formula & case & method & result \\
\hline
tetragonal BaNi$_{2}$As$_{2}$ (101) & 11.6-Å-thick slab & PW91 & electronic density of states near the Fermi level (within about 0.2 eV) 0.690 states/eV per atom \\
CoSi$_{2}$ & (110) film, about 9 Å thick, with tungsten in place of the outermost silicon & DFT (PBEsol) & average distance from each atom to its closest neighbor 2.305 angstrom; out-of-plane distance between the outermost atoms 7.997 angstrom; substituent–host NN distance in the slab 2.362 angstrom \\